Computed values

Within r2SCAN+rVV10, an isolated slab of 10 cation layers cleaved from bulk rutile TiO2 (P42/mnm) along the (001) plane (4 × (NH in place of O) per 84 Å² on each face, 2×2 supercell) (remark: not checked against measurements; sensitive to the arrangement of H; the k-mesh can miss a band edge) is found to have an electron affinity (from the bulk band edge, mean of both faces) of 3.42 eV. Within rev-vdW-DF2//r2SCAN+rVV10, the etch step (*N)2SiF2 + H2O(g) → (*N)SiF2(OH) + *NH (H2O breaking the Si-N back bond; once the site has reacted with 1 HF; the site also has a dative bond to *NH2) on β-Si3N4(0001) with 6.0 OH and 6.0 NH per nm² (1.50 nm² cell) (remark: not checked against measurements; the surface is metastable, as it has a lower form) is found to have an adsorption energy before reaction (negative if bound) of -0.79 eV and a reaction energy (from the separated reactants to the product) of 0.06 eV. BF3* → BF2* + F* on Ir(211) was studied in rev-vdW-DF2 (remark: not checked against measurements), where its reaction energy (each species adsorbed separately) equals 0.08 eV. Within rev-vdW-DF2, an ordered monolayer of the carboxylic acid C9H18O2 (R-COOH → RCOO* + H*, R = octyl, H* on a surface anion) on bare monoclinic HfO2(001) (2.53 molecules per nm², 2 per cell) (remark: this kind of calculation missed its lab check; includes a rearrangement of the surface) is found to have a monolayer thickness (from the uncoated surface's top atom to the molecules', not counting H) of 5.9 Å.